Crystal  Symmetry  Theory  Bulk modulus [GPa]
LaScO₂  R3̄m  SevenNet-l3i5 (machine-learned potential)  111